Ca$_4$In$_3$Ga (space group P4/mmm) by DFT-r2SCAN -> Ca–Ga nearest-neighbor distance 3.20 Å, Ca–In nearest-neighbor distance 3.31 Å
CdSnGe$_2$Cl$_8$ (space group P$\bar{1}$) by r2SCAN+rVV10 -> formation energy relative to the convex hull 57 meV per atom, cohesive energy 3.04 eV atom⁻¹, density 3.36 g/cm^3, formation energy with SOC -1.082 eV atom⁻¹
Pt$_2$RhS$_6$ (space group C2/m) by r2SCAN+rVV10 -> Pt 5d orbital occupancy per atom 8.2, normalized first moment of the occupied Pt 5d projected density of states about E$_F$ -4.10 eV, Rh 4d orbital occupancy per atom 7.7, normalized first moment of the occupied Rh 4d projected density of states about E$_F$ -2.54 eV, S 3p orbital occupancy per atom 4.3, normalized first moment of the occupied S 3p projected density of states about E$_F$ -3.34 eV
KNaPa2O6 (space group R3) by DFT-HSE06 -> calculated direct gap E$_g$^dir 5.05 eV, calculated E$_{gap}$ with SO coupling 4.37 eV, calculated smallest same-k valence-to-conduction gap with SOC 4.37 eV
LaFeWO$_6$ (space group Pc) by r2SCAN+U -> bulk/shear modulus ratio 2.53, longitudinal sound velocity 6.22 km/s, shear-wave speed c$_s$ 3.16 km/s, mean acoustic wave velocity 3.54 km/s, Debye temperature θ$_D$ 449 K, minimum lattice thermal conductivity κ$_{min}$ 1.3 W/(m·K)
LaNiIrAl$_5$ (space group Imm2) by DFT-r2SCAN -> absolute value of eQV_zz/h at the nickel nucleus 6.96 MHz, highest-frequency Ni NQR line 3.98 MHz
HfRhPd$_2$ (space group P4/mmm) by DFT-r2SCAN -> heat of formation -0.82 eV atom⁻¹
Ti$_2$MoRh$_9$ (space group P4/mmm) by DFT-r2SCAN -> density of states at the Fermi energy 0.55 per eV per atom